Computed values

According to DFT-HSE06, a (0 0 1) slab of tetragonal ordered GaSb<sub>0.5</sub>P<sub>0.5</sub> [I-42d] (top layer half a layer of Ga, then SbP, from the bulk band edges) has a conduction band minimum below the vacuum level of 3.2 eV.
At the RPA+ on r²SCAN's orbitals level, N migration by the interstitial mechanism in WS2 (bulk 2H, charge -1) (remark: this method missed its lab check) shows a migration energy barrier E<sub>m</sub> within the (0 0 1) plane of 2.92 eV.
According to DFT-r2SCAN, a (1 0 0) slab of tetragonal tristrontium silicate [P4/ncc] (top layer Sr, then O) has a surface formation energy of 1.0 J m⁻².
According to DFT-r2SCAN, the (100) surface of SrPt4Ag [F-43m] (ending in 2 Pt over Sr and, on the other side, ending in Ag over 2 Pt) has a γ<sub>avg</sub> of 1.45 J m⁻² and a directionally averaged mean tensile surface stress f of 1.1 N/m.
According to DFT-HSE06, a (01-18) slab of rhombohedral ordered In<sub>0.5</sub>Al<sub>0.5</sub>Sb [R3m] (top layer InAlSb<sub>2</sub>, then InAlSb<sub>2</sub>, from the bulk band edges) has a conduction band minimum below the vacuum level of 3.8 eV.
According to r²SCAN with HSE06 band edges, Zr vacancy in Hf3ZrO8 [P-1] (remark: further charges may be stable) has a (+/0) charge transition level above the VBM of 0.65 eV, a (+/0) charge transition level below the CBM of 4.87 eV, a (0/3-) charge transition level above the VBM of 1.80 eV, a (0/3-) charge transition level below the CBM of 3.71 eV, a (3-/4-) charge transition level above the VBM of 2.07 eV and a (3-/4-) charge transition level below the CBM of 3.44 eV.
According to r²SCAN with HSE06 band edges, indium-site tin (SnIn) in cubic Ca<sub>3</sub>In<sub>2</sub>Si<sub>3</sub>O<sub>12</sub> [Ia-3d] (growth conditions most conducive to defect formation) has a defect formation energy E^f for a mid-gap Fermi level of -0.57 eV.
According to r²SCAN with HSE06 band edges, germanium-site promethium (PmGe) in chalcopyrite BeGeP<sub>2</sub> (growth conditions most conducive to defect formation) has a defect formation energy E^f for a mid-gap Fermi level of 3.20 eV.
At the DFT-HSE06 level, a sulfur–tellurium defect pair (SP–TeP) in zinc blende gallium phosphide (remark: the host may rearrange around S_P–Te_P(0); shallow levels aren't counted) shows a lowest stable net charge of 0 e.
At the DFT-r2SCAN level, a neutral vacancy on the sulfur sublattice (VS) in rhombohedral ordered Cd<sub>0.8</sub>Zn<sub>0.2</sub>S [R3m] (3a site (0, 0, 0.84), S-rich conditions) shows a ΔE<sub>f</sub> without atomic relaxation of 3.81 eV and a ΔM<sub>net</sub> of 0.0 Bohr magnetons.
At the DFT-r2SCAN level, the (001) surface of Y3Pd2Si3 [Cmcm] (ending in Y over Pd and, on the other side, ending in YSi over Y) shows a γ<sub>avg</sub> of 1.29 J m⁻² and a directionally averaged mean tensile surface stress f of 1.2 N/m.
At the DFT-r2SCAN level, the (100) surface of SmAsS [Pnma] (ending in S over Sm) shows a surface formation energy of 0.6 J m⁻².
At the r²SCAN+U level, a (1 1 0) slab of åkermanite-type Sr<sub>2</sub>CoSi<sub>2</sub>O<sub>7</sub> (top layer SiO, then 2 O, from the bulk band edges) shows a conduction band minimum below the vacuum level of 1.9 eV.
According to r²SCAN+rVV10 with HSE06 band edges, the chlorine self-interstitial (Cl<sub>i</sub>) in cubic Ca<sub>3</sub>AsCl<sub>3</sub> [Pm-3m] (remark: further charges may be stable) has a ZPL of the conduction-band-to-defect transition (initial charge state 0) of 2.33 eV, a Franck–Condon relaxation energy on electron trapping by the 0 charge state of 0.66 eV, a mean phonon energy E<sub>ph</sub> for capture of an electron by the 0 charge state of 27 meV, a lower-bound Huang-Rhys factor for capture of an electron by the defect with charge 0 of 24.4, a classical barrier for nonradiative electron capture in the 0 charge state of 1.05 eV and a free-to-bound emission peak (radiative electron capture, initial q = 0) of 1.66 eV.
According to DFT-HSE06, a calcium–lithium defect pair (CaAl–LiAl) in 2H-aluminum nitride has a (0/2-) charge transition level above the VBM of 1.66 eV, a (0/2-) charge transition level below the CBM of 3.94 eV, a (2-/3-) charge transition level above the VBM of 2.65 eV and a (2-/3-) charge transition level below the CBM of 2.95 eV.
According to DFT-r2SCAN, a (0 0 1) slab of triclinic BaRuO<sub>4</sub>F [P-1] (top layer 2 O, then Ru) has a tensile surface stress τ averaged over in-plane directions of 0.3 N/m.